We ran PET-OMat-S (machine-learned potential) on ScRu2CP (space group Cmcm) and found that its shear modulus (Hill average) is 58.89 GPa, its Young's modulus (Hill average) is 159.8 GPa, its highest zone-centre vibration of the computed cell is 922.1 cm⁻¹, its Poisson's ratio (Hill average) is 0.357, its longitudinal speed of sound in a polycrystal is 6.178 km/s and its transverse speed of sound in a polycrystal is 2.915 km/s.

When Zr4NbPd3 (space group P4/mmm) is calculated with PET-MAD-S 1.6 (machine-learned potential), the shear modulus (Hill average) is 25.86 GPa, the Young's modulus (Hill average) is 72.05 GPa, the elastic constant C11 is 134.2 GPa, the elastic constant C12 is 122.1 GPa, the elastic constant C13 is 91.66 GPa and the elastic constant C33 is 137.4 GPa.